{"compound": "GaAlNP", "space_group": "Pm, no. 6", "system": "substitutional C on the N site (C_N) (next to 3 Al and 1 Ga), 1 out of 8", "method": "DFT (LDA)", "remark": "doubtful: it includes the strain energy of another functional's geometry", "substitutional energy [eV]": 2.5}
{"compound": "GaAlP2", "space_group": "P-4m2", "system": "Si substituting for Ga, 1 in 8", "method": "MACE-MPA-0 (machine-learned potential)", "substitutional energy [eV]": 0.9}
{"compound": "MoGeSi", "space_group": "I4mm, no. 107", "system": "substitutional Sb on the Ge site (Sb_Ge), 1 out of 9", "method": "r2SCAN+rVV10", "remark": "doubtful: it includes the strain energy of another functional's geometry", "substitutional energy [eV]": 1.3}
{"compound": "ordered Sc0.75In0.25N", "space_group": "Pmmm, no. 47", "system": "substitutional C on the N site (C_N) (site 3 of 5), 1 out of 16", "method": "SCAN", "remark": "doubtful: it includes the strain energy of another functional's geometry", "substitutional energy [eV]": 3.7}
{"compound": "InLiO (indium lithium oxide)", "space_group": "P4/mmm, no. 123", "system": "substitutional N on the O site (N_O), 1 out of 8", "method": "vdW-DF-cx", "substitutional energy [eV]": 4.1}
{"compound": "CaAu2Cd intermetallic", "space_group": "Fm-3m, no. 225", "system": "substitutional Zn on the Au site (Zn_Au), 1 out of 16", "method": "DFT-r2SCAN", "substitutional energy [eV]": 0.8}
{"compound": "NbWAl6 intermetallic", "space_group": "Cmmm, no. 65", "system": "substitutional Sn on the Al site (Sn_Al) (site 1 of 3), 1 out of 24", "method": "PBE+rVV10L", "remark": "doubtful: it includes the strain energy of another functional's geometry", "substitutional energy [eV]": 1.7}
{"compound": "KNi2Se2", "space_group": "I4/mmm", "system": "Mg substituting for Ni, 1 in 10", "method": "DFT-PBEsol", "substitutional energy [eV]": -1.2}